Calculated properties

HgCd$_{3}$Te$_{4}$ in No. 8, -0.5% (010) biaxial strain / DFT-PBEsol / longest Te bond length in the first coordination shell 2.818 angstrom / (010) out-of-plane strain 0.521 %
In$_{3}$ScN$_{4}$ in No. 221 / DFT-PBE (remark: without LO-TO splitting) / highest phonon wavenumber at q = 0 (without LO–TO splitting) 471 cm^-1